Task: estimate the transition-state theory on r²SCAN+rVV10 result for the reaction SiH2(NEt2)2 → SiH(NEt2)2* + H* (SiH2(NEt2)2 = bis(diethylamino)silane) at a full inhibitor layer of butanethiol (bound by BuSH → C4H9* + S* + ½ H2; 2.7 per nm²) on bare W(110) (1.48 nm² cell, gas at 10 Pa) (remark: not checked against measurements; from a constrained structure, not a true saddle; the inhibitors move aside, over an unknown barrier; the top may be a constrained point on the way into the layer; with estimated vibrations).
Answer: Arrhenius E_a of the reaction from the adsorbed state at 250 °C 1.29 eV, base-10 logarithm of the Arrhenius A factor for reaction from the adsorbed precursor state in s⁻¹ at 250 °C 12.1, log10 of the forward rate constant from the adsorbed state (s⁻¹) at 250 °C -0.4, log10 of the backward rate constant (s⁻¹) at 250 °C -0.5 and log10 of the fraction of impinging molecules that react at 250 °C -11.6

Q: What does transition-state theory on rev-vdW-DF2//r²SCAN+rVV10 give for the reaction [C5H7O2]* + Ru(tmm)(CO)3 → [C5H7O2]Ru(tmm)(CO)2* + CO (Ru(tmm)(CO)3 = tricarbonyl(trimethylenemethane)ruthenium) at a full inhibitor layer of acetylacetone (enol) (bound by Hacac + OH* → C5H7O2* + H2O; 3.6 per nm²) on a-Al2O3 with a surface OH coverage of 7.2 per nm² (surface cell area 1.11 nm², p = 10 Pa) (remark: not checked against measurements; an unconfirmed saddle; one patch of a glass that a learned potential made; the slab has a lower form; with estimated vibrations)?
A: The Arrhenius E_a of the reaction from the adsorbed state at 250 °C is 1.74 eV, the log10 of the forward rate constant from the adsorbed state (s⁻¹) at 250 °C is -4.8, the log10 of the backward rate constant (s⁻¹) at 250 °C is 9.7 and the log10 of the fraction of impinging molecules that react at 250 °C is -18.6.